vdW-DF-cx run on monoclinic MnAuO3 (P2_1/m), neutral gold interstitial, supercell size: 30 atoms (remark: not the ground state; doubtful: the moment doesn't fit the electron count, so bands are partly filled on this k-mesh) finished: net spin moment of the cell = 24.75 μB, largest spin moment on one atom = 4.186 μB
hybrid DFT (HSE06) run on ZnSnBi2 (I-42d), (110) surface, 6.9 Å film (remark: doubtful: it includes the strain energy of another functional's geometry) finished: surface energy = 0.4 J/m²
DFT (r2SCAN) run on (001)-oriented tetragonal Ta2MoO6 surface (P4_2/mnm), 8.5 Å thick film finished: calculated band gap = 0.0 eV
DFT (PBEsol) run on rhombohedral Sc4IrNi2Cu (R-3m) finished: formation energy = -0.6 eV per atom
DFT (PBEsol) run on Ba2UMnO6 (Fm-3m) finished: largest spin moment on one atom = 3.731 μB
hybrid DFT (HSE06) run on hexagonal CaNiSi2 (P6_3/mmc) (remark: doubtful: it includes the strain energy of another functional's geometry) finished: formation energy = -0.6 eV per atom
DFT (r2SCAN) run on monoclinic WSnS4 (Cm), 2D form, 4-layer-thick film (remark: doubtful: the result may have an error that comes from the set-up or the analysis) finished: work function = 6.0 eV
hybrid DFT (HSE06) run on (110)-oriented tetragonal YNb2Ru3 surface (P4/mmm), 4.4 Å thick film (remark: doubtful: it includes the strain energy of another functional's geometry) finished: surface energy = 2.0 J/m²
DFT (r2SCAN) run on rhombohedral HfZrNbN2 (R3m), boron substitutional on nitrogen (next to 3 Hf and 3 Zr), B doping level: 7.14% finished: density of states within about 0.4 eV of the Fermi level = 0.334 states/eV per atom
WC run on tetragonal Zr4In2AlGa (P4/mmm) finished: density of states within about 0.4 eV of the Fermi level = 0.636 states/eV per atom
HSEsol run on YScGa, (100)-oriented film, ca. 8 Å thick, in the ordered crystal's own setting, outermost Ga sites occupied by Cd finished: work function = 3.7 eV
LDA+SOC run on orthorhombic Cu5Hg2Ga (Fmmm) finished: volume = 13 Å³ per atom
hybrid DFT (HSE06) run on orthorhombic silver dicyanamide (AgC2N3) (Pnma), arsenic substitutional on carbon (site 2 of 2), site fraction 1/16 (remark: doubtful) finished: calculated widest gap near the Fermi level = 1.505 eV
DFT (PBEsol) run on (010)-oriented monoclinic Sn5HgSe6 surface (C2/m), 12.5 Å thick film finished: mean distance to the nearest neighbour = 2.727 Å, distance between the film's outermost nuclei = 10.67 Å, shortest distance between two atoms = 2.522 Å
hybrid DFT (HSE06) run on BaIrGe3 (I4mm), Sb substituting for Ge (4-fold site), 1 in 15 finished: density of states within about 0.4 eV of the Fermi level = 0.288 states/eV per atom
hybrid DFT (HSE06) run on monoclinic Au4Mg2SiGeS6Se2 (Cm) finished: energy of mixing from Au2MgSiS3Se and Au2MgGeS3Se in the Cm structure = 0.664 meV/atom
hybrid DFT (HSE06) run on monoclinic Hg4Mg6S2TeSe7 (Pm) (remark: doubtful: it includes the strain energy of another functional's geometry) finished: energy of mixing from Hg2Mg3SSe4 and Hg2Mg3STe4 in the R3m structure = -14.06 meV/atom
DFT (r2SCAN) run on (100)-oriented tetragonal Pd4Au4Ag surface (I4/mmm), 12.7 Å thick film finished: density of states within about 0.2 eV of the Fermi level = 0.634 states/eV per atom
HSE12s run on (001)-oriented tetragonal MgY2Se3 surface (I4/mmm), 8.6 Å thick film finished: density of states within about 0.2 eV of the Fermi level = 0.510 states/eV per atom
BLYP run on (010)-oriented monoclinic Mg2AgInSe4 surface (Cm), 4.3 Å thick film finished: electron affinity = 3.4 eV
DFT (r2SCAN) run on Pd2SnPbF12 (R-3m) finished: hole mass (harmonic mean over directions) = 3.715 m_e
BEEF-vdW run on orthorhombic dihafnium nitride (Hf2N) (Pnnm), (001) facet, 8.0 Å thick film finished: calculated band gap = 0.0 eV
DFT (r2SCAN) run on tetragonal Ba2VS4 (I4/mmm), iron substitutional on vanadium, site fraction 1/5 finished: lattice constant a = 4.683 Å, lattice constant c = 15.82 Å, mean distance from the doped site to its 6 nearest neighbours = 2.435 Å, change in volume per atom = 0.551 %
EAM (force field) run on (110)-oriented tetragonal AgCuAl3 surface (I4mm), 7.9 Å thick film finished: surface energy = 1.1 J/m²
SevenNet-0 (machine-learned potential) run on tetragonal MgNi4P2 (P4_2/mnm), aluminum substitutional on magnesium, site fraction 1/4 finished: substitution energy = 0.9 eV
DFT (r2SCAN) run on orthorhombic lead dioxide (PbO2) (Pnma), (100) facet, 8.1 Å thick film finished: calculated smallest direct gap = 0.452 eV
DFT (r2SCAN) run on tetragonal Mn4VFeGe2N2 (I422) (remark: doubtful) finished: volume = 12 Å³ per atom
DFT (PBEsol) run on Mg3ZnO4 (C2/c), Li substituting for Mg (site 2 of 2), 1 in 12 (remark: doubtful) finished: substitution energy = 3.0 eV
HISS run on L12 Ni3Sn (Pm-3m), tungsten substitutional on tin, site fraction 1/8 finished: density of states within about 0.4 eV of the Fermi level = 0.259 states/eV per atom
BLYP run on SiN2 (Pa-3), Pt substituting for Si, 1 in 8 finished: calculated widest gap near the Fermi level = 3.511 eV, calculated gap between filled and empty levels = 3.511 eV
MS-PBEl run on (010)-oriented orthorhombic Hf2ZrTiN2 surface (Amm2), 11.2 Å thick film finished: work function = 3.4 eV
SCAN+rVV10 run on Zn2TaN3 (Cmc21) finished: calculated smallest direct gap = 2.758 eV